Simulation summary

NaTlSb2S4 (space group C2, #5)
functional: r2SCAN+rVV10
net spin moment: 0.00 μB/atom